Calculated properties

Q: What does r²SCAN+rVV10 give for KTlCuBr6 in P1?
A: The energy above hull (E_hull) is 44 meV atom⁻¹, the atomization energy per atom is 2.62 eV/atom, the theoretical density is 4.54 g/cm3 and the spin-orbit-corrected formation energy per atom is -0.802 eV/atom.